DFT results

r²SCAN+U and HSE06 predicts that MoWSr2O6 [P21/c, no. 14] has a static k value of 19.
DFT-r2SCAN gives Al3YC3 [P63/mmc, no. 194] a high-frequency dielectric constant ε∞ of 10.1, a refr. index of 3.18, a Δn of 0.136, a normal-incidence reflectivity from ε∞ of 0.273, an electronic contribution to the polarizability of 15.7 Å³ per formula unit and a largest ωLO among the polar modes of 854 1/cm.
r²SCAN+rVV10 gives 3R-MoTe2 (at a temperature of 600 K) a lattice thermal conductivity of 8.9 W/(m·K), an isotopically pure lattice thermal conductivity of 9.1 W/(m·K), a lattice contribution to the thermal conductivity with 100 nm grains of 5.5 W/(m·K), a lattice component of thermal diffusivity of 5.6 mm²/s, an isochoric volumetric heat capacity of 1.58 MJ/(m³ K) and a heat-capacity-weighted anharmonic phonon linewidth as a percentage of frequency of 0.89.
DFT-r2SCAN predicts that Sc2S3 [R-3, no. 148] has a specific heat cv at 298 K of 0.602 J/g·K.